Computed values

Q: What does r2SCAN give for CuPd2 (space group I4/mmm, tetragonal)?
A: The K0 is 178 GPa.

Q: What does r2SCAN+rVV10 give for C4H3BF2LiNO4 (space group Pnma, orthorhombic)?
A: The K0 is 17 GPa.